Computed values

Task: estimate the r²SCAN+rVV10 result for a top Ga atom (originally bonded to 5 F) carrying 2 OH (the surface has 2 F fewer) on fivefold site of GaF3(01-12) (lateral cell area of 2.01 nm²).
Answer: Bader charge of the Ga atom 2.15 e, total Bader charge of the ligands -1.24 e, outward displacement of the Ga atom 0.04 Å, length of the Ga atom's shortest bond to the surface 1.84 Å and number of the Ga atom's remaining bonds to the surface 3

Task: estimate the r²SCAN+rVV10 result for a top Ga atom (originally bonded to 3 N and 2 Cl) carrying 2 CH3COO (the surface has 2 Cl fewer) on GaN(0001) with three Cl for every four top Ga atoms (lateral cell area of 1.05 nm²) (remark: a state may be metastable; the polar slab has an unscreened field).
Answer: Bader charge of the Ga atom 1.85 e, total Bader charge of the ligands -1.31 e, outward displacement of the Ga atom 2.99 Å, length of the Ga atom's shortest bond to the surface 2.21 Å and number of the Ga atom's remaining bonds to the surface 1